When Ru$_3$Ti$_5$ in P4/mmm, No. 123 is calculated with DFT (r2SCAN), the DOS at the Fermi level is 0.65 per eV per atom.